Simulation summary

* Mo((CH3)3CN)2(CH3NCH2)(N(CH3)2) adsorbed on Mo(111): RPBE//rev-vdW-DF2 (remark: the same calculation in rev-vdW-DF2 missed its lab check) formation energy w.r.t. Mo(s) + CH₄(g) + NH₃(g) + H₂(g) 12.40 eV
* cyclic BBB adsorbed on the Ru(10-15) surface: rev-vdW-DF2 (remark: this method missed its lab check) formation energy ΔE_f with respect to gaseous BH₃ and H₂ -4.38 eV